Simulation summary

* Na2LiFeF6 [P-3m1]: SevenNet-0 (machine-learned potential) (remark: without LO-TO splitting) highest zone-center phonon 586 cm⁻¹
* Rh3Co7 [P3m1], +1% biaxial strain in the (0001) plane: DFT-PBEsol density of states within about 0.2 eV of the Fermi level 1.094 states/eV per atom, spin polarisation near the Fermi level -21.71 %, largest spin moment on one atom 1.760 μB, mean in-plane stress, positive in tension 5.034 GPa
* C1 N1 Nb1 Zr1 [P4/mmm], (001) biaxial strain, ε = +1.2%: DFT-PBEsol lowest optical phonon at the zone centre (negative if imaginary) 196.3 cm⁻¹
* AgAlSeS [I212121]: DFT-PBEsol (remark: without LO-TO splitting) highest zone-center phonon 420 cm⁻¹
* InScN2 [P3m1], -1% uniaxial strain along [1-100]: DFT-PBEsol mean transverse strain 0.391 %
* Al3 In2 N6 Y1 [Cm]: DFT-PBE (remark: doubtful: it includes the strain energy of another functional's geometry) formation energy -0.8 eV per atom
* Cd1 Mg1 Te2 [P3m1], (0001) biaxial strain, ε = +0.75%: PBE+SOC electron effective mass 0.11 electron masses
* Ca1 Na2 O4 Sn1 [C2/m], (010) biaxial strain, ε = +0.8%: DFT-PBEsol volume 13 Å³ per atom